compound; case; method; remark; result
α-cristobalite SiO2(101) with a single-silanol surface concentration of 4.9 × 10¹⁴ cm⁻²; "reaction O-SiH2(NEt2)* + NH3 → O-SiH(NH2)(NEt2)* + H2 (co-reactant's ligand exchange; following O-H* + SiH2(NEt2)2 → O-SiH2(NEt2)* + HNEt2; the grafted Si is bonded to one O of the surface), slab area 1.63 nm² per cell"; RPBE//r²SCAN+rVV10; not checked against measurements; "energy of adsorption of the unreacted species (exothermic taken as negative) -0.35 eV; net energy change from isolated reactants to isolated products -0.47 eV; reaction energy from isolated reactants to adsorbed products (before desorption) -0.46 eV; volatile by-product desorption energy -0.01 eV"
clean (11-20)-oriented GaN surface; "reaction C3H8(g) → CH(CH3)2* + H* (dissociative adsorption; CH(CH3)2 goes to the Ga atom and H to the N atom) at two bonded surface atoms (bare Ga and bare N), slab area 1.14 nm² per cell"; r²SCAN+rVV10; not checked against measurements; "energy of adsorption of the unreacted species (exothermic taken as negative) -0.52 eV; reaction energy ΔE (separated reactants → product) -0.89 eV"
hydroxylated wz-ZnO(10-10) surface bearing 3.0 terminal and 3.0 bridging OH plus 3.0 H2O per nm²; reaction O-H* + SiH(NMe2)3 → O-SiH(NMe2)2* + HNMe2 (first ligand exchange), periodic surface cell, 1.34 nm²; rev-vdW-DF2//r²SCAN+rVV10; not checked against measurements; "precursor-state adsorption energy before reaction (negative = bound) -0.69 eV; E(separated products) − E(separated reactants) -0.28 eV; energy of the separated products relative to the separated reactants, at the best site found -0.96 eV"
AlN(10-10) passivated with one NH2 group per top-layer Al and one H atom per top-layer N; "reaction N-AlEt2* + NH2 → N-AlEt(CH2CH2)* + NH3 (hydrogen abstraction by a radical; following N-H* + AlEt3 → N-AlEt2* + C2H6; the grafted Al is bonded to one N and one NH2 of the surface), slab area 0.93 nm² per cell"; RPBE//r²SCAN+rVV10; "not checked against measurements; no other adsorption site was searched"; energy of adsorption of the unreacted species (exothermic taken as negative) 0.03 eV
hydroxylated rutile SnO2(110), with 4.7 terminal OH and 4.7 bridging OH per nm²; "reaction O-ZnMe* + H2O → O-Zn(OH)* + CH4 (co-reactant's ligand exchange; following O-H* + ZnMe2 → O-ZnMe* + CH4; the grafted Zn is bonded to one O and one OH of the surface), 1.29 nm² cell"; HSE06-D3(BJ)//r²SCAN+rVV10; "not checked against measurements; sensitive to the slab's thickness"; "precursor-state adsorption energy before reaction (negative = bound) -0.84 eV; energy of the separated products relative to the separated reactants, at the best site found -0.41 eV"
H-covered InN(0001); reaction AlCH3(g) + H* → AlH(CH3)* (insertion in a surface bond) at a surface In atom, H on three top atoms in four, 1.30 nm² cell; r²SCAN+rVV10; "not checked against measurements; a carrier lies partly on the slab's underside"; "precursor-state adsorption energy before reaction (negative = bound) -2.77 eV; reaction energy from separated reactants to product -2.71 eV"
a-Si3N4 surface at coverages of 4.3 nm⁻² for NH2 and 4.3 nm⁻² for NH; "etch step (*N)SiF3 + HF(g) → *NH + SiF4(g) (HF breaking the last Si-N back bond; once the site has reacted with 2 HF), at the Si atom initially coordinated to three F at 1.57, 1.58 and 1.59 Å and one N at 1.68 Å, breaking the 1.68 Å bond, 1.16 nm² supercell"; rev-vdW-DF2//r²SCAN+rVV10; "not checked against measurements; one patch of a glass that a learned potential made; one site of one small amorphous model; the reference surface relaxed to a lower form; the surface is metastable, as it has a lower form"; adsorption energy of the pre-reaction complex (negative if exothermic) -0.80 eV
4H-SiC(0001) with a single hydrogen atom chemisorbed on each first-layer Si atom; "etch step (*C)Si(OH)3 + H2O(g) → *CH + Si(OH)4(g) (H2O breaking the last Si-C back bond; once the site has reacted with 2 H2O), supercell cross-section 0.98 nm²"; HSE06-D3(BJ)//r²SCAN+rVV10; "not checked against measurements; on the hexagonally stacked one of this polytype's two terraces"; adsorption energy of the pre-reaction complex (negative if exothermic) -0.54 eV
adsorbate-free monoclinic HfO2(-111); reaction SiH2(NEt2)2 → SiH2(NEt2)* + NEt2* (dissociative adsorption), periodic surface cell, 1.31 nm²; ωB97M-V//r²SCAN+rVV10; not checked against measurements; "precursor-state adsorption energy before reaction (negative = bound) -2.12 eV; reaction energy from separated reactants to product -1.98 eV; ΔE_rxn from the separated reactants to the product, at the most favourable site found -2.60 eV"
Ge(100)-2×1 with the dangling bond of every dimer atom saturated by one F; "etch step F2(g) → F (on a further Ge and a further Ge) + F (on the site's own Ge), with the surface's Ge-Ge parted (the first reaction of F2 near the Ge-Ge back bond of (*Ge)GeF3; once the site has reacted with 2 F2), supercell cross-section 1.28 nm²"; r²SCAN+rVV10; not checked against measurements; "adsorption energy of the pre-reaction complex (negative if exothermic) -0.28 eV; product energy relative to the separated reactants -5.05 eV"
hydroxylated β-Ga2O3(010), with 5.8 terminal OH and 5.8 bridging OH per nm²; "reaction O-Sn(tBu)(NMe2)2* + H2O → O-Sn(tBu)(NMe2)(OH)* + HNMe2 (co-reactant's ligand exchange; following O-H* + Sn(tBu)(NMe2)3 → O-Sn(tBu)(NMe2)2* + HNMe2; the grafted Sn is bonded to one O and one OH of the surface), 1.37 nm² cell"; RPBE//r²SCAN+rVV10; not checked against measurements; "precursor-state adsorption energy before reaction (negative = bound) -0.03 eV; E(separated products) − E(separated reactants) -0.72 eV; energy of the separated products relative to the separated reactants, at the best site found -1.34 eV; reaction energy from separated reactants to adsorbed products, before desorption -0.25 eV; energy of desorption of the gaseous product -0.47 eV"
bare amorphous Al2O3; etch step CH3F(g) → CH3 (on 1 O) + F (on 1 Al), with the surface's O-Al and O-Al formed, and O-Al parted (CH3F breaking its C-F bond), 1.11 nm² cell; RPBE//r²SCAN+rVV10; "not checked against measurements; one patch of a glass that a learned potential made"; "adsorption energy of the pre-reaction complex (negative if exothermic) -0.38 eV; product energy relative to the separated reactants -1.41 eV"